Relaxed structures from a DFT study of Cd on Ga's site at the Ga core of the 90° Shockley partial in GaAs (F-43m)

They can include metastable forms and reference structures, such as a clean host or a free molecule. Learned potentials proposed many of the starting structures, and made any amorphous part.

The defect in the dipole's cell (As288CdGa287, charge +1), relaxed in r2SCAN:
576
Lattice="19.6274 -19.6999 0.0151 21.968 19.6999 -0.0305 0 0 16.0337" pbc="T T T"
Ga 22.718 -15.986 0.01
As 15.681 -13.534 0.008
Ga 18 -12.709 0.009
As 17.971 -10.25 0.007
As 10.984 -10.247 0.021
Ga 20.289 -9.432 0.004
As 20.328 -6.974 0.004
As 27.203 -6.986 0
Ga 29.506 -6.199 0.018
Ga 8.589 -6.093 0.017
Ga 15.707 -6.144 0
Ga 22.643 -6.149 0.001
As 15.837 -3.687 -0.002
As 22.768 -3.689 -0.001
As 29.564 -3.742 0.011
As 8.406 -3.648 0.026
Ga 3.801 -2.869 0.013
Ga 18.189 -2.878 0
As 18.518 -0.429 -0.002
Ga 1.111 0.422 0.009
As 35.445 2.826 0.001
As 21.137 2.871 -0.006
As 14.336 2.977 -0.007
Ga 16.629 3.738 -0.006
Ga 23.47 3.709 -0.008
Ga 37.757 3.711 -0.015
As 30.602 6.108 0.029
As 16.702 6.176 0.004
As 23.579 6.163 -0.004
Ga 18.998 6.986 -0.003
Ga 25.91 6.975 0
Ga 32.94 6.964 -0.002
As 12.132 9.411 -0.011
As 19.02 9.433 0.002
As 25.944 9.435 -0.003
Ga 14.429 10.204 0.026
Ga 21.318 10.262 -0.007
Ga 28.27 10.257 0.009
As 21.279 12.718 -0.011
As 28.245 12.721 -0.006
Ga 16.688 13.462 -0.01
Ga 23.583 13.542 -0.013
As 23.464 16 -0.023
Ga 18.846 16.797 -0.022
As 3.461 -0.411 0.06
Ga 7.863 0.504 0.065
Ga 30.586 3.623 0.083
As 14.404 12.642 0.068
Ga 31.873 -3.015 0.215
Ga 13.872 0.584 0.223
As 32.431 -0.625 0.723
Ga 11.564 0.617 1.347
As 34.725 -0.618 1.739
As 28.789 -0.473 1.946
Ga 24.323 0.429 1.93
As 10.949 2.949 1.915
As 16.982 -16.818 2.008
Ga 19.285 -15.982 2.012
As 19.169 -13.532 2.01
As 26.035 -13.482 1.994
Ga 14.473 -12.746 2.014
Ga 21.472 -12.709 2.008
As 14.47 -10.267 2.008
As 21.439 -10.256 2.005
As 28.305 -10.252 1.991
Ga 30.615 -9.506 2.003
Ga 9.82 -9.378 2.026
Ga 16.803 -9.436 2.014
Ga 23.739 -9.427 2.007
As 30.607 -7.08 2.008
As 16.847 -6.969 2.018
As 23.771 -6.976 2.004
As 9.842 -6.886 2.011
Ga 19.181 -6.154 2.011
Ga 26.075 -6.171 2.001
Ga 12.218 -6.081 1.982
As 4.987 -3.67 2.04
As 19.314 -3.693 2.015
As 26.169 -3.715 1.997
As 12.344 -3.636 1.961
Ga 35.105 -3.037 2.007
Ga 14.71 -2.862 2.022
Ga 21.647 -2.859 2
Ga 28.472 -2.931 2.011
As 21.966 -0.409 1.98
Ga 17.466 0.42 2.015
Ga 39.276 0.432 1.965
As 4.227 2.878 2.001
As 17.707 2.871 2.002
As 24.634 2.875 1.985
Ga 34.155 3.576 2.006
Ga 20.016 3.7 1.999
Ga 27.008 3.673 1.996
Ga 6.47 3.786 1.976
Ga 13.207 3.812 1.979
As 27.088 6.142 1.999
As 34.101 6.076 1.993
As 13.264 6.232 2.003
As 20.124 6.154 2.001
Ga 29.437 6.948 2.039
Ga 8.698 7.018 1.95
Ga 15.572 6.979 2.01
Ga 22.433 6.987 2.001
As 15.578 9.415 2.025
As 22.469 9.444 2
As 29.466 9.435 2.012
Ga 17.869 10.237 2.007
Ga 24.785 10.269 2
As 17.83 12.685 2.006
As 24.758 12.731 1.995
Ga 20.116 13.522 1.995
Ga 27.077 13.567 1.999
As 20 15.976 1.983
Ga 22.279 16.814 1.98
As 21.966 19.273 1.976
Ga 32.891 -6.302 2.115
Ga 7.305 -2.807 2.055
As 15.163 -0.422 2.058
Ga 4.635 0.433 2.061
As 31.708 2.774 2.136
As 32.854 -3.872 2.239
As 7.017 -0.34 2.19
Ga 31.033 0.399 2.451
As 11.768 -0.383 3.667
Ga 11.213 -2.798 3.929
As 38.078 -0.431 3.909
Ga 27.644 0.407 3.901
Ga 35.693 0.416 3.876
Ga 9.847 3.823 3.942
As 20.434 -16.823 4.016
Ga 22.721 -15.986 4.02
As 15.677 -13.546 4.013
As 22.614 -13.539 4.013
Ga 17.999 -12.719 4.013
Ga 24.9 -12.707 4.013
As 10.983 -10.262 4.024
As 17.974 -10.261 4.012
As 24.862 -10.265 4.01
Ga 27.158 -9.474 4
Ga 13.316 -9.413 4.018
Ga 20.291 -9.44 4.01
As 20.333 -6.983 4.009
As 27.16 -7.041 4.005
As 13.347 -6.938 4.009
Ga 29.469 -6.333 4.011
Ga 22.643 -6.151 4.007
Ga 15.696 -6.126 4.028
Ga 8.679 -6.005 4.019
As 29.462 -3.918 3.999
As 36.234 -3.77 4.031
As 22.765 -3.695 4.002
As 8.698 -3.495 4.015
Ga 3.763 -2.884 4.027
Ga 18.187 -2.858 4.028
Ga 25.078 -2.874 3.997
As 3.439 -0.426 4.014
As 25.344 -0.42 3.97
Ga 1.121 0.425 3.992
Ga 20.858 0.425 4.012
As 28.147 2.83 4.022
As 14.286 2.876 3.965
As 21.149 2.873 4
As 35.416 2.858 3.993
As 7.566 3.001 3.988
Ga 16.583 3.689 4.004
Ga 23.483 3.705 3.992
Ga 37.754 3.698 3.975
As 16.679 6.141 4.013
As 9.839 6.247 3.951
As 23.593 6.166 3.999
Ga 32.94 6.946 4.006
Ga 12.135 7.018 4.005
Ga 18.98 6.962 4.005
Ga 25.925 6.989 4
As 12.128 9.444 4.01
As 19.009 9.413 4.007
As 25.969 9.459 3.999
Ga 14.438 10.193 4.038
Ga 21.307 10.249 4.004
Ga 28.302 10.301 4.007
As 21.269 12.705 4
As 28.308 12.786 3.996
Ga 16.688 13.48 4.018
Ga 23.571 13.529 3.996
As 23.438 15.984 3.991
Ga 18.848 16.817 3.979
As 15.825 -3.657 4.056
As 18.502 -0.408 4.06
Ga 14.058 0.41 4.056
Ga 30.569 3.614 4.131
As 30.596 6.099 4.071
As 14.422 12.622 4.078
Ga 31.669 -3.042 4.242
Ga 8.051 0.611 4.26
As 31.153 -0.638 4.769
Ga 10.31 0.6 5.33
As 28.85 -0.621 5.76
As 34.778 -0.481 5.924
Ga 39.248 0.419 5.924
As 10.936 2.923 5.91
As 16.958 -16.828 6.013
Ga 19.268 -15.995 6.018
As 19.16 -13.542 6.019
As 26.039 -13.498 6.025
Ga 14.512 -12.713 6.022
Ga 21.465 -12.72 6.019
As 14.494 -10.251 6.015
As 21.433 -10.266 6.016
As 28.307 -10.253 6.005
Ga 30.61 -9.483 6.031
Ga 9.821 -9.394 6.028
Ga 16.822 -9.432 6.017
Ga 23.731 -9.437 6.012
As 30.604 -7.054 6.038
As 16.868 -6.973 6.016
As 23.759 -6.989 6.012
As 9.831 -6.903 6.025
Ga 19.197 -6.155 6.015
Ga 26.063 -6.2 6.011
Ga 12.183 -6.066 6.012
As 26.132 -3.755 6.009
As 5 -3.699 6.012
As 19.337 -3.698 6.016
As 12.237 -3.573 6.027
Ga 28.429 -3.026 5.984
Ga 21.665 -2.862 6.012
Ga 35.076 -2.945 6.016
Ga 7.316 -2.827 6.003
As 21.975 -0.413 6.011
Ga 4.474 0.425 6.04
Ga 24.297 0.442 5.993
As 4.229 2.883 6.008
As 17.695 2.864 6.011
As 24.617 2.885 6.005
Ga 13.227 3.719 5.976
Ga 20.013 3.69 6.003
Ga 26.974 3.701 5.999
Ga 34.234 3.691 6.036
Ga 6.491 3.764 6.017
As 20.121 6.148 6.008
As 13.254 6.164 5.994
As 27.076 6.161 6.012
As 34.154 6.152 6.009
Ga 8.701 7.012 5.971
Ga 15.553 6.96 6.019
Ga 22.434 6.977 6.003
Ga 29.42 6.975 6.047
As 15.573 9.4 6.039
As 22.469 9.435 6.006
As 29.458 9.451 6.02
Ga 17.868 10.22 6.012
Ga 24.785 10.257 6.004
As 17.838 12.665 6.01
As 24.753 12.717 5.998
Ga 20.115 13.527 6.002
Ga 27.071 13.544 5.994
As 19.998 15.985 5.99
Ga 22.278 16.822 5.993
As 21.972 19.282 5.961
Ga 32.899 -6.291 6.092
Ga 14.652 -2.798 6.061
As 6.76 -0.409 6.084
Ga 17.326 0.42 6.067
As 32.866 -3.858 6.172
As 14.933 -0.344 6.196
As 31.907 2.824 6.15
Ga 32.551 0.443 6.458
As 10.184 -0.396 7.647
Ga 10.825 -2.79 7.916
As 25.503 -0.417 7.934
Ga 27.897 0.421 7.895
Ga 35.93 0.391 7.88
Ga 9.865 3.775 7.927
As 20.43 -16.825 8.023
Ga 22.718 -15.99 8.023
As 15.684 -13.543 8.026
As 22.62 -13.535 8.022
Ga 18.002 -12.714 8.026
Ga 24.9 -12.673 8.015
As 10.982 -10.252 8.038
As 17.976 -10.257 8.024
As 24.877 -10.231 8.016
Ga 13.319 -9.424 8.016
Ga 20.293 -9.435 8.021
Ga 27.18 -9.432 8.008
As 20.335 -6.977 8.021
As 27.203 -6.986 8.017
As 13.361 -6.95 7.995
Ga 29.507 -6.2 8.035
Ga 8.603 -6.122 8.032
Ga 15.71 -6.148 8.018
Ga 22.649 -6.148 8.018
As 36.222 -3.797 8.004
As 8.506 -3.662 8.033
As 15.842 -3.689 8.016
As 22.779 -3.689 8.015
As 29.564 -3.742 8.028
Ga 3.813 -2.872 8.028
Ga 18.2 -2.873 8.018
Ga 25.094 -2.86 8.009
As 18.526 -0.426 8.017
As 38.226 -0.439 7.963
Ga 1.106 0.419 8.027
Ga 20.849 0.425 8
As 35.443 2.825 8.019
As 7.621 2.886 7.996
As 21.14 2.873 8.011
As 28.184 2.86 7.981
As 14.353 2.996 8.01
Ga 23.472 3.711 8.009
Ga 37.757 3.704 8.002
Ga 16.639 3.75 8.014
As 30.601 6.107 8.046
As 9.836 6.208 7.965
As 16.708 6.184 8.022
As 23.582 6.165 8.013
Ga 12.136 6.981 7.995
Ga 19.003 6.991 8.014
Ga 25.912 6.978 8.017
Ga 32.94 6.959 8.015
As 12.132 9.41 8.005
As 19.022 9.437 8.019
As 25.949 9.439 8.014
Ga 14.428 10.204 8.043
Ga 21.32 10.264 8.01
Ga 28.276 10.262 8.026
As 21.28 12.719 8.006
As 28.25 12.727 8.01
Ga 16.687 13.462 8.007
Ga 23.584 13.542 8.003
As 23.472 15.998 7.993
Ga 18.841 16.797 7.995
As 3.452 -0.418 8.078
Ga 7.895 0.412 8.065
Ga 30.586 3.622 8.1
As 14.403 12.642 8.085
Ga 31.873 -3.015 8.232
Ga 13.893 0.612 8.273
As 32.431 -0.626 8.74
Ga 11.632 0.612 9.318
As 34.724 -0.618 9.757
As 12.244 -3.57 9.856
Ga 24.326 0.431 9.947
As 10.966 2.932 9.912
As 16.982 -16.82 10.026
Ga 19.284 -15.984 10.027
As 19.17 -13.534 10.027
As 26.04 -13.499 10.003
Ga 14.475 -12.755 10.028
Ga 21.472 -12.71 10.023
As 14.475 -10.279 10.018
As 21.441 -10.257 10.023
As 28.305 -10.255 10.007
Ga 30.615 -9.507 10.018
Ga 9.821 -9.39 10.047
Ga 16.807 -9.442 10.027
Ga 23.74 -9.426 10.021
As 30.606 -7.081 10.025
As 16.854 -6.975 10.03
As 23.773 -6.976 10.021
As 9.832 -6.897 10.035
Ga 19.188 -6.157 10.024
Ga 26.076 -6.17 10.018
Ga 12.186 -6.059 9.964
As 5.023 -3.672 10.042
As 19.33 -3.696 10.023
As 26.171 -3.714 10.015
Ga 35.103 -3.037 10.024
Ga 21.659 -2.857 10.013
Ga 28.473 -2.931 10.03
Ga 14.688 -2.825 9.997
As 28.789 -0.473 9.963
As 21.972 -0.408 9.997
Ga 17.487 0.418 10.045
Ga 39.275 0.43 9.985
As 4.232 2.875 10.011
As 17.714 2.871 10.018
As 24.635 2.876 10.002
Ga 34.154 3.575 10.024
Ga 20.02 3.701 10.018
Ga 27.009 3.674 10.013
Ga 6.483 3.763 9.97
Ga 13.211 3.819 9.989
As 27.088 6.142 10.016
As 34.1 6.074 10.011
As 13.267 6.237 10.019
As 20.126 6.155 10.018
Ga 8.697 7.015 9.963
Ga 15.573 6.983 10.027
Ga 22.435 6.989 10.018
As 15.579 9.418 10.042
As 22.472 9.446 10.017
As 29.465 9.434 10.031
Ga 17.87 10.239 10.024
Ga 24.788 10.271 10.017
As 17.831 12.686 10.023
As 24.761 12.732 10.011
Ga 20.116 13.522 10.011
Ga 27.081 13.565 10.018
As 19.998 15.976 9.997
Ga 22.277 16.813 9.991
As 21.965 19.271 9.995
Ga 32.89 -6.303 10.132
Ga 7.351 -2.814 10.087
As 15.188 -0.405 10.08
Ga 4.632 0.429 10.068
Ga 29.437 6.947 10.056
As 7.018 -0.355 10.199
As 31.707 2.773 10.153
As 32.852 -3.872 10.257
Ga 31.033 0.399 10.468
As 11.726 -0.357 11.672
Ga 11.208 -2.78 11.924
As 38.077 -0.431 11.927
Ga 27.644 0.408 11.918
Ga 35.693 0.416 11.893
Ga 9.853 3.812 11.936
As 20.435 -16.822 12.03
Ga 22.721 -15.984 12.027
As 15.677 -13.546 12.03
As 22.614 -13.537 12.027
Ga 17.999 -12.719 12.029
Ga 24.901 -12.708 12.017
As 10.984 -10.26 12.045
As 17.974 -10.261 12.029
As 24.863 -10.266 12.022
Ga 27.159 -9.474 12.015
Ga 13.315 -9.408 12.01
Ga 20.291 -9.439 12.026
As 20.333 -6.983 12.026
As 27.16 -7.042 12.022
As 13.345 -6.931 11.983
Ga 29.469 -6.333 12.028
Ga 22.643 -6.15 12.023
Ga 15.695 -6.123 12.028
Ga 8.679 -6.007 12.05
As 29.461 -3.919 12.018
As 36.235 -3.77 12.047
As 15.827 -3.657 12.021
As 22.765 -3.695 12.02
Ga 3.768 -2.884 12.025
Ga 18.189 -2.858 12.018
Ga 25.078 -2.873 12.015
As 3.448 -0.425 12.028
As 25.344 -0.419 11.988
Ga 1.126 0.427 12.009
Ga 20.869 0.425 12.033
As 28.148 2.831 12.04
As 14.287 2.877 11.977
As 21.151 2.874 12.018
As 35.416 2.858 12.011
As 7.565 3.001 12
Ga 16.584 3.689 12.017
Ga 23.485 3.706 12.011
Ga 37.755 3.698 11.993
As 16.68 6.141 12.029
As 9.84 6.24 11.962
As 23.594 6.167 12.016
Ga 32.94 6.948 12.025
Ga 12.135 7.017 12.021
Ga 18.981 6.963 12.021
Ga 25.926 6.99 12.017
As 12.127 9.443 12.027
As 19.01 9.414 12.023
As 25.97 9.459 12.017
Ga 21.308 10.25 12.02
Ga 28.302 10.301 12.028
As 21.271 12.706 12.015
As 28.308 12.786 12.017
Ga 16.688 13.48 12.034
Ga 23.573 13.53 12.011
As 23.442 15.985 11.996
Ga 18.848 16.817 11.995
As 8.7 -3.498 12.061
As 18.519 -0.41 12.081
Ga 14.04 0.411 12.065
Ga 30.569 3.614 12.148
As 30.596 6.1 12.089
Ga 14.438 10.193 12.054
As 14.422 12.622 12.095
Ga 31.669 -3.043 12.26
Ga 8.018 0.609 12.266
As 31.153 -0.638 12.786
Ga 10.292 0.637 13.358
As 28.85 -0.621 13.777
As 12.328 -3.61 13.927
As 34.778 -0.481 13.941
Ga 39.249 0.421 13.941
As 10.945 2.947 13.922
As 16.96 -16.826 14.031
Ga 19.27 -15.993 14.034
As 19.159 -13.54 14.037
As 26.035 -13.482 14.035
Ga 14.51 -12.704 14.034
Ga 21.465 -12.718 14.034
As 21.431 -10.264 14.034
As 28.308 -10.254 14.02
As 14.488 -10.239 14.021
Ga 30.61 -9.483 14.048
Ga 9.822 -9.379 14.049
Ga 16.818 -9.426 14.03
Ga 23.731 -9.438 14.026
As 16.86 -6.967 14.026
As 23.757 -6.99 14.029
Ga 19.191 -6.152 14.028
Ga 26.061 -6.201 14.028
Ga 12.21 -6.064 13.994
As 26.129 -3.755 14.028
As 4.968 -3.695 14.019
As 19.324 -3.696 14.024
Ga 28.427 -3.026 14.002
Ga 21.655 -2.863 14.026
Ga 35.078 -2.945 14.033
Ga 7.281 -2.841 14.041
Ga 14.676 -2.828 14.032
As 21.978 -0.415 14.032
Ga 24.299 0.441 14.013
As 4.223 2.892 14.02
As 17.692 2.862 14.025
As 24.617 2.885 14.023
Ga 13.236 3.73 13.986
Ga 20.012 3.69 14.02
Ga 26.975 3.702 14.017
Ga 6.481 3.786 14.022
As 20.12 6.147 14.025
As 13.257 6.172 14.011
As 27.077 6.162 14.029
As 34.155 6.154 14.027
Ga 8.704 7.011 13.983
Ga 15.556 6.963 14.034
Ga 22.433 6.977 14.02
As 22.468 9.435 14.022
As 29.461 9.454 14.039
Ga 17.869 10.221 14.028
Ga 24.784 10.257 14.021
As 17.839 12.666 14.026
As 24.751 12.717 14.015
Ga 20.116 13.528 14.017
Ga 27.069 13.545 14.015
As 20.001 15.986 14.004
Ga 22.283 16.824 14.003
As 21.976 19.284 13.976
As 30.605 -7.054 14.056
As 9.842 -6.886 14.051
Ga 32.9 -6.292 14.109
As 6.771 -0.407 14.117
Ga 4.479 0.441 14.052
Ga 17.325 0.419 14.078
Ga 34.234 3.693 14.053
Ga 29.422 6.977 14.065
As 15.574 9.403 14.055
As 32.867 -3.858 14.189
As 14.931 -0.364 14.193
As 31.908 2.825 14.167
Ga 32.551 0.444 14.474
As 10.112 -0.309 15.684
Ga 27.897 0.421 15.913
Ga 35.931 0.392 15.896
Ga 9.868 3.78 15.947
As 20.43 -16.823 16.039
As 22.619 -13.532 16.039
Ga 24.898 -12.667 16.033
As 24.876 -10.227 16.033
Ga 13.32 -9.414 16.029
Ga 27.181 -9.433 16.024
As 13.36 -6.945 16.008
As 36.226 -3.796 16.02
Ga 25.086 -2.861 16.026
Cd 10.899 -2.818 15.959
As 25.503 -0.418 15.953
As 38.227 -0.438 15.978
Ga 20.843 0.424 16.016
As 7.595 2.948 16.018
As 28.184 2.859 15.998
As 9.834 6.212 15.983
Ga 12.135 6.981 16.013
